DFT results

According to r2SCAN, initial state alone, CsAgTe2 (P4/nmm) (element: Te) has a mean Te 3d5/2 core-electron binding energy (CEBE) neglecting final-state effects of 571.68 eV and a span of 3d5/2 core-level energies over all tellurium sites without final-state effects of 0.75 eV.